Simulation summary

| crystal | symmetry | system | functional | result |
|---|---|---|---|---|
| Ti₇C₂N₅ | R3̄m, rhombohedral | oxygen replacing nitrogen (site 2 of 3), 20% O | PBEsol+DMFT | largest lasting moment of a d shell in the paramagnet 0.206 μB; largest instantaneous moment of a d shell 1.505 μB |
| WIrRhAl | I4/mmm, tetragonal | - | PET-MAD-S 1.6 (machine-learned potential) | formation energy -0.63 eV per atom |